Calculated properties

Calculations on IrCu3Zn [P2_1/m] with DFT (r2SCAN) yield a principal component of the electric field gradient at the zinc site of -6.15 ×10²¹ V/m², an electric field gradient asymmetry η at the zinc nucleus of 0.26, a size of the Zn NMR quadrupolar coupling CQ of 18.2 MHz and a highest nuclear quadrupole resonance frequency of zinc of 5.37 MHz.

Calculations on MgSn3 [P6_3/mmc] with DFT (r2SCAN) yield a principal component of the electric field gradient at the magnesium site of 0.16 ×10²¹ V/m², an electric field gradient asymmetry η at the magnesium nucleus of 0.00, a size of the Mg NMR quadrupolar coupling CQ of 0.783 MHz, a highest nuclear quadrupole resonance frequency of magnesium of 0.235 MHz, a principal component of the electric field gradient at the tin site of -3.57 ×10²¹ V/m² and an electric field gradient asymmetry η at the tin nucleus of 0.29.

With DFT (r2SCAN), we obtain for Ti3MoGa [Cmcm] a principal component of the electric field gradient at the molybdenum site of -3.28 ×10²¹ V/m², an electric field gradient asymmetry η at the molybdenum nucleus of 0.55, a size of the Mo NMR quadrupolar coupling CQ of 1.74 MHz, a highest nuclear quadrupole resonance frequency of molybdenum of 0.497 MHz, a principal component of the electric field gradient at the gallium site of 0.57 ×10²¹ V/m² and an electric field gradient asymmetry η at the gallium nucleus of 0.82.

Calculations on La3AgAl3Ge2 [P-62m] with DFT (r2SCAN) yield a principal component of the electric field gradient at the lanthanum site of 5.66 ×10²¹ V/m², an electric field gradient asymmetry η at the lanthanum nucleus of 0.03, a size of the La NMR quadrupolar coupling CQ of 28.2 MHz, a highest nuclear quadrupole resonance frequency of lanthanum of 6.04 MHz, a principal component of the electric field gradient at the silver site of -3.51 ×10²¹ V/m² and an electric field gradient asymmetry η at the silver nucleus of 0.00.

With DFT (r2SCAN), we obtain for Sc4NiCu2Al [R-3m] a principal component of the electric field gradient at the nickel site of 1.82 ×10²¹ V/m², an electric field gradient asymmetry η at the nickel nucleus of 0.00, a size of the Ni NMR quadrupolar coupling CQ of 7.14 MHz, a highest nuclear quadrupole resonance frequency of nickel of 3.57 MHz, a principal component of the electric field gradient at the copper site of 0.31 ×10²¹ V/m² and an electric field gradient asymmetry η at the copper nucleus of 0.00.

Calculations on VWRhPt [Pmmm] with DFT (r2SCAN) yield a principal component of the electric field gradient at the rhodium site of -1.74 ×10²¹ V/m² and an electric field gradient asymmetry η at the rhodium nucleus of 0.43.

With DFT (r2SCAN), we obtain for La2Pt4Sn3Bi [P-4m2] a principal component of the electric field gradient at the lanthanum site of 3.89 ×10²¹ V/m², an electric field gradient asymmetry η at the lanthanum nucleus of 0.70, a size of the La NMR quadrupolar coupling CQ of 19.4 MHz, a highest nuclear quadrupole resonance frequency of lanthanum of 3.93 MHz, a principal component of the electric field gradient at the bismuth site of -28.1 ×10²¹ V/m² and an electric field gradient asymmetry η at the bismuth nucleus of 0.00.

Calculations on Y2Ni4Ge3Si [P-4m2] with DFT (r2SCAN) yield a principal component of the electric field gradient at the yttrium site of 2.12 ×10²¹ V/m², an electric field gradient asymmetry η at the yttrium nucleus of 0.29, a principal component of the electric field gradient at the silicon site of -3.23 ×10²¹ V/m² and an electric field gradient asymmetry η at the silicon nucleus of 0.00.

With r2SCAN+rVV10, we obtain for Cs2Tl3InBr6 [C2/m] a principal component of the electric field gradient at the cesium site of -2.03 ×10²¹ V/m², an electric field gradient asymmetry η at the cesium nucleus of 0.67, a size of the Cs NMR quadrupolar coupling CQ of 0.169 MHz, a highest nuclear quadrupole resonance frequency of cesium of 0.034 MHz, a principal component of the electric field gradient at the indium site of -2.11 ×10²¹ V/m² and an electric field gradient asymmetry η at the indium nucleus of 0.19.

With DFT (r2SCAN), we obtain for Y2Co3IrP4 [P-4m2] a principal component of the electric field gradient at the yttrium site of -0.94 ×10²¹ V/m² and an electric field gradient asymmetry η at the yttrium nucleus of 0.81.

Calculations on La2MnAuC [P4/mmm] with DFT (r2SCAN) yield a principal component of the electric field gradient at the lanthanum site of -29.9 ×10²¹ V/m², an electric field gradient asymmetry η at the lanthanum nucleus of 0.00, a size of the La NMR quadrupolar coupling CQ of 149 MHz, a highest nuclear quadrupole resonance frequency of lanthanum of 31.9 MHz, a principal component of the electric field gradient at the manganese site of -19.5 ×10²¹ V/m² and an electric field gradient asymmetry η at the manganese nucleus of 0.00.

Calculations on NaLi4AuO4 [C2/m] with DFT (r2SCAN) yield a principal component of the electric field gradient at the sodium site of 4.15 ×10²¹ V/m², an electric field gradient asymmetry η at the sodium nucleus of 0.31, a size of the Na NMR quadrupolar coupling CQ of 10.4 MHz, a highest nuclear quadrupole resonance frequency of sodium of 5.31 MHz, a principal component of the electric field gradient at the oxygen site of 14.4 ×10²¹ V/m² and an electric field gradient asymmetry η at the oxygen nucleus of 0.18.

With r2SCAN+rVV10, we obtain for C9H14N4O [P-1] a principal component of the electric field gradient at the oxygen site of 17.4 ×10²¹ V/m², an electric field gradient asymmetry η at the oxygen nucleus of 0.36, a size of the O NMR quadrupolar coupling CQ of 10.8 MHz and a highest nuclear quadrupole resonance frequency of oxygen of 3.15 MHz.

Calculations on TlCdTeCl [P3m1] with r2SCAN+rVV10 yield a principal component of the electric field gradient at the thallium site of -0.103 ×10²¹ V/m², an electric field gradient asymmetry η at the thallium nucleus of 0.00, a principal component of the electric field gradient at the cadmium site of 3.31 ×10²¹ V/m², an electric field gradient asymmetry η at the cadmium nucleus of 0.00, a principal component of the electric field gradient at the tellurium site of -15.9 ×10²¹ V/m² and an electric field gradient asymmetry η at the tellurium nucleus of 0.00.

Calculations on V4CTe5 [C2/m] with r2SCAN+rVV10 yield a principal component of the electric field gradient at the carbon site of -1.80 ×10²¹ V/m² and an electric field gradient asymmetry η at the carbon nucleus of 0.20.

Calculations on Zr2Fe3Ge [P63/mmc] with DFT (r2SCAN) yield a principal component of the electric field gradient at the zirconium site of -2.68 ×10²¹ V/m², an electric field gradient asymmetry η at the zirconium nucleus of 0.00, a size of the Zr NMR quadrupolar coupling CQ of 11.4 MHz, a highest nuclear quadrupole resonance frequency of zirconium of 3.42 MHz, a principal component of the electric field gradient at the iron site of -4.18 ×10²¹ V/m² and an electric field gradient asymmetry η at the iron nucleus of 0.45.